First-principles data

When the Ba_Hf–V_O center in monoclinic HfO₂ (P2₁/c, No. 14) (charge +1, spin 1/2, on the O site with 3 Hf at a mean 2.08 Å, about C1 symmetry, nucleus: Hf with 7 O at 2.01 to 2.27 Å, 4.07 Å from the atom with the most spin) is calculated with DD-PBE0 on HSE06 geometries (remark: this charge is never the stable one), the Voronoi atomic spin population ρ is 0.002 electrons.

When B on Si's site next to C on Si's site in 3C-SiC (F-43m) (3C polytype, charge 0, spin 1/2, about Cs symmetry, nucleus: Si with 4 C at 1.87 to 1.91 Å, 1.91 Å from the atom with the most spin, mean of 2 alike) is calculated with r²SCAN on HSE06 geometries, the Voronoi atomic spin population ρ is 0.004 electrons.